Simulation summary

1. Pt(111), with a quarter layer of O in fcc hollows (2×2), surface Pt atom (bonded to O and 9 Pt; 1.1 Å below the surface's top heavy atom; one of 12 alike): PBEsol ΔSCF on r2SCAN+rVV10 geometries core-level Pt 4f7/2 binding energy (from the Fermi level, calibrated to one measured line) 71.35 eV, core-level Pt 4f7/2 binding-energy shift (relative to the substrate's own line) 0.29 eV